Computed values

Al(C₂H₅)₂Br on Al-terminated Al₃Ta(110) by detailed balance with unit sticking on optB88-vdW//rev-vdW-DF2 (remark: the same calculation in rev-vdW-DF2 missed its lab check on binding energies; some starts fell apart, so it may be short-lived) → desorption rate constant at 200 °C, log10(k/s⁻¹) 0.3, desorption rate constant at 300 °C, log10(k/s⁻¹) 3.4, desorption rate constant at 400 °C, log10(k/s⁻¹) 5.5
ionizing electron–AsH(CF₃) collision in the gas phase that yields the AsH cation, a neutral CF₃ fragment and 2 free electrons by r2SCAN-D4//ωB97X-D3(BJ) (remark: not checked against measurements) → thermochemical threshold at 0 K 12.19 eV
In-Zn-O in the amorphous phase (In:Zn at. ratio 1:2), O atom (neighbours Zn at 2.00 Å (which has 4 O), Zn at 2.06 Å (5 O), In at 2.13 Å (5 O), In at 2.19 Å (6 O); H at 2.25 Å; 2.24 Å from the defect) at interstitial H (charge 0; as H on metal; nearest metals Zn at 1.8 Å, Zn at 1.8 Å, Zn at 1.9 Å, Zn at 2.8 Å and In at 3.2 Å) by r²SCAN (remark: a learned potential made the glass; this form is never the stable one in HSE06) → contact hyperfine parameter for O-17 -38.2 MHz, smallest-magnitude ¹⁷O A-tensor principal component -20.8 MHz, ¹⁷O hyperfine tensor eigenvalue of second-largest magnitude -21.1 MHz, largest-magnitude principal value of the ¹⁷O hyperfine tensor -72.6 MHz
titanium disilicide (Fddd, no. 70), vacancy-mediated Sn diffusion, on Si's site, paired with a vacancy of Si, axes a < b < c, rich limits set by the pure elements or spontaneous vacancies, ignoring other compounds by optB86b-vdW on r2SCAN geometries (remark: the same calculation in r2SCAN missed its lab check; diffusion in real samples may be far faster) → diffusion activation energy at the equilibrium vacancy concentration under Ti-rich conditions 2.13 eV, diffusion activation energy at the equilibrium vacancy concentration under Si-rich conditions 2.96 eV
zinc-blende cadmium sulfide (F-43m, no. 216), Cr atom occupying a Cd lattice site, in the growth that favours it most, with chemical potentials relative to the elements of -0.35 eV for Cr and 0 eV for Cd by r2SCAN with HSE06 band edges (remark: not checked against measurements) → defect formation energy ΔHD,q (q = +2, EF = EV) -0.62 eV, defect formation energy ΔHD,q (q = +1, EF = EV) -0.21 eV, defect formation energy ΔHD,q (q = 0, EF = EV) 1.00 eV, defect formation energy ΔHD,q (q = -1, EF = EV) 3.46 eV, formation energy (EF = Eg/2) 0.84 eV
C on O's site in a stack of amorphous Al2O3 between TiN(001) electrodes with 5.2 more O per nm², 2.0 Å from the electrode's outer plane at interface 1, at a site bonded to 2 Al + 1 Ti, 8.6×10¹³ per cm² by LAK (remark: one site in one model; not checked against measurements) → defect formation energy at the Fermi energy of the electrode relative to graphite and O₂ molecules 7.89 eV
chlorine substituting for oxygen in amorphous InGaZnO₄, at an O site originally bonded to Ga at 1.83 Å, Ga at 1.85 Å, Zn at 1.96 Å, Fermi level at the conduction band minimum, against ½Cl2 and ½O2 by r²SCAN (remark: a learned potential made the glass; not checked against measurements; one site in one model; in a larger cell the conduction band may take its electrons; the ion has left its site, so it's more like an interstitial near a neutral vacancy) → E_f (q = -1) 3.41 eV
gas-phase dissociation Si(CH2tBu)(OMe)3 → Si(OMe)3 + CH2tBu by PBE0-D3(BJ)//ωB97X-D3(BJ) (remark: not checked against measurements) → bond cleavage energy at 0 K 3.85 eV